Calculated properties

scandium monocarbide [Pnma], dilute Se impurity | r²SCAN | heat of solution of selenium on the carbon sublattice: 0.16 eV | heat of solution of selenium on the carbon sublattice at the solubility limit: 3.61 eV | Se_C defect relaxation volume ΔV_rel: 13.4 Å3
Hf4AlC2 [Cmcm], dilute Se impurity | r²SCAN | heat of solution of selenium on the carbon sublattice: -1.66 eV | heat of solution of selenium on the carbon sublattice at the solubility limit: 1.13 eV | Se_C defect relaxation volume ΔV_rel: 14.6 Å3